First-principles data

## cubic In2O3, Na substitutional on In (Na_In), charge -1, spin 1/2, on the In site with 6 O at a mean 2.18 Å, about C1 symmetry, nucleus: In with 6 O at 2.08 to 2.40 Å, 2.4 Å from the atom with the most spin
PBEsol on HSE06 geometries results
remark: this charge is never the stable one; the isotropic part lacks core polarization
indium-115 isotropic HFC constant: -145 MHz
anisotropic ¹¹⁵In hyperfine interaction constant b (A∥ = a + 2b): 2.06 MHz

## GaInO4Zn [P2/m, No. 10], Re substitutional on Ga (Re_Ga), Ga and Zn ordered in rows, charge +3, spin 1/2, about Cs symmetry, nucleus: In with 6 O at 2.11 to 2.36 Å, 3.72 Å from the atom with the most spin, mean of 2 alike
hybrid DFT (HSE06) results
remark: the isotropic part lacks core polarization
indium-115 isotropic HFC constant: 11.3 MHz
anisotropic ¹¹⁵In hyperfine interaction constant b (A∥ = a + 2b): 1.19 MHz